formula  space group  case  method  remark  result
FeIr3Zn2 intermetallic  Cmmm, orthorhombic  (010) surface plane, film thickness 12.7 Å  r²SCAN  -  near-Fermi-level density of states (DOS, window half-width ≈ 0.2 eV) 0.606 states/eV per atom; spin polarisation of the electronic states near the Fermi level -7.77 %; highest spin moment of any atom 3.393 μ_B
iridium nickel selenide IrNi3Se8  P-3m1, trigonal  2D form, 2L  vdW-DF-cx  -  near-Fermi-level density of states (DOS, window half-width ≈ 0.2 eV) 0.411 states/eV per atom
hafnium titanium carbide HfTiC2  Pmmn, orthorhombic  -  HISS+SOC  -  near-Fermi-level density of states (DOS, window half-width ≈ 0.2 eV) 0.085 states/eV per atom
niobium nickel arsenide NbNiAs  Pnma, orthorhombic  (100) surface plane, film thickness 9.4 Å  r²SCAN  -  near-Fermi-level density of states (DOS, window half-width ≈ 0.2 eV) 0.628 states/eV per atom
Mg2Ag2In  P4/mbm  (100) surface, 7.5 Å film  r²SCAN  doubtful  near-Fermi-level density of states (DOS, window half-width ≈ 0.2 eV) 0.370 states/eV per atom
hafnium niobium nitride Hf4NbN4  I4/m, tetragonal  (001) surface plane, film thickness 4.5 Å  PBEsol  -  near-Fermi-level density of states (DOS, window half-width ≈ 0.2 eV) 0.602 states/eV per atom
NbIr intermetallic  P21/m, monoclinic  -  r²SCAN  -  near-Fermi-level density of states (DOS, window half-width ≈ 0.2 eV) 0.626 states/eV per atom; ⟨vF⟩ 5.177 10⁵ m/s
scandium cobalt silicide Sc2CoSi2  P4/mbm, tetragonal  (100) surface plane, film thickness 6.1 Å  HSE06  -  near-Fermi-level density of states (DOS, window half-width ≈ 0.2 eV) 0.650 states/eV per atom
HfZrMoZn intermetallic  P4mm, tetragonal  (110) surface plane, film thickness 4.8 Å  HSE06  -  near-Fermi-level density of states (DOS, window half-width ≈ 0.2 eV) 0.642 states/eV per atom
VMo3 intermetallic  -  (010)-oriented film, t_film ≈ 9 Å, surface ∥ parent {110}_cubic, outermost V → Nb  PBEsol  doubtful  near-Fermi-level density of states (DOS, window half-width ≈ 0.2 eV) 0.755 states/eV per atom
AuAgIn intermetallic  I4mm, tetragonal  (110) surface plane, film thickness 4.5 Å  HSE06  doubtful  near-Fermi-level density of states (DOS, window half-width ≈ 0.2 eV) 0.429 states/eV per atom
TaPd intermetallic  P4/mmm, tetragonal  -  r2SCAN-L  -  near-Fermi-level density of states (DOS, window half-width ≈ 0.2 eV) 0.773 states/eV per atom; ⟨vF⟩ 5.239 10⁵ m/s
magnesium yttrium arsenide Mg2YAs2  P-3m1, trigonal  (11-20) surface plane, film thickness 10.7 Å  r²SCAN  -  near-Fermi-level density of states (DOS, window half-width ≈ 0.2 eV) 0.448 states/eV per atom
Pt5Al intermetallic  C2/m, monoclinic  (110) surface plane, film thickness 10.9 Å  r²SCAN  -  near-Fermi-level density of states (DOS, window half-width ≈ 0.2 eV) 0.904 states/eV per atom
Zr2Co2Sn intermetallic  P4/mbm, tetragonal  (100) surface plane, film thickness 14.2 Å  r²SCAN  -  near-Fermi-level density of states (DOS, window half-width ≈ 0.2 eV) 0.702 states/eV per atom
CoNi5Cu4 intermetallic  P4/mmm, tetragonal  (110) surface plane, film thickness 7.0 Å  HSE06  doubtful: the cells may be in different spin or electronic states, so their differences needn't come from the stated change  near-Fermi-level density of states (DOS, window half-width ≈ 0.2 eV) 0.175 states/eV per atom; spin polarisation of the electronic states near the Fermi level 37.66 %; highest spin moment of any atom 1.902 μ_B
Ti4GaC2As (11-20)  P-6m2, hexagonal  film thickness 6.2 Å  r²SCAN  -  near-Fermi-level density of states (DOS, window half-width ≈ 0.2 eV) 0.557 states/eV per atom
Sc3Ru2NiSn3 intermetallic  -  (10-10)-oriented film, approximately 13 Å thick, indexed in the unit cell of the ordered structure  PBEsol  -  near-Fermi-level density of states (DOS, window half-width ≈ 0.2 eV) 0.821 states/eV per atom
Pt7Ag5 intermetallic  C2/m, monoclinic  (001) surface plane, film thickness 20.6 Å  v2-sregTM  -  near-Fermi-level density of states (DOS, window half-width ≈ 0.2 eV) 0.634 states/eV per atom
WMo9 intermetallic  P4/mmm, tetragonal  (110) surface plane, film thickness 6.6 Å  r²SCAN  doubtful  near-Fermi-level density of states (DOS, window half-width ≈ 0.2 eV) 0.757 states/eV per atom
V2Ru3Ge2  R3m  (11-20) surface, 6.2 Å film  PBEsol  -  near-Fermi-level density of states (DOS, window half-width ≈ 0.2 eV) 0.845 states/eV per atom
zirconium niobium carbide Zr2Nb2C3  C2/m, monoclinic  (001) surface plane, film thickness 16.0 Å  LDA  -  near-Fermi-level density of states (DOS, window half-width ≈ 0.2 eV) 0.544 states/eV per atom
La6CO5  C2/m  (010) surface, 10.9 Å film  WC  -  near-Fermi-level density of states (DOS, window half-width ≈ 0.2 eV) 0.641 states/eV per atom
NiCu3 intermetallic  P4/mmm, tetragonal  (110) surface plane, film thickness 3.5 Å  mBEEF  doubtful  near-Fermi-level density of states (DOS, window half-width ≈ 0.2 eV) 0.488 states/eV per atom
Ta3W4  I4/mmm  (001) surface, 11.3 Å film  r2SCAN+SOC  -  near-Fermi-level density of states (DOS, window half-width ≈ 0.2 eV) 0.856 states/eV per atom
tungsten ruthenium silicide WRu3Si2  P4/mmm, tetragonal  -  LDA  -  near-Fermi-level density of states (DOS, window half-width ≈ 0.2 eV) 0.385 states/eV per atom
barium zinc silicide BaZn2Si2  I4/mmm, tetragonal  (100) surface plane, film thickness 4.4 Å  HISS+SOC  -  near-Fermi-level density of states (DOS, window half-width ≈ 0.2 eV) 0.210 states/eV per atom
ScRu2Bi intermetallic  -  (110)-oriented film, ~9 Å thick  r²SCAN  doubtful  near-Fermi-level density of states (DOS, window half-width ≈ 0.2 eV) 0.573 states/eV per atom
strontium calcium indium nitride SrCaInN  Cmcm, orthorhombic  (001) surface plane, film thickness 7.4 Å  HSE06  -  near-Fermi-level density of states (DOS, window half-width ≈ 0.2 eV) 0.367 states/eV per atom
Sc4RhInGa2 intermetallic  R-3m, rhombohedral  (11-20) surface plane, film thickness 9.5 Å  HSE06  -  near-Fermi-level density of states (DOS, window half-width ≈ 0.2 eV) 0.512 states/eV per atom
Ti3CuAl2 intermetallic  P2/m, monoclinic  (001) surface plane, film thickness 6.8 Å  PBEsol  -  near-Fermi-level density of states (DOS, window half-width ≈ 0.2 eV) 1.218 states/eV per atom
Mg3Ag2Ga4Al2 intermetallic  P-3m1, trigonal  (10-10) surface plane, film thickness 7.6 Å  r²SCAN  -  near-Fermi-level density of states (DOS, window half-width ≈ 0.2 eV) 0.377 states/eV per atom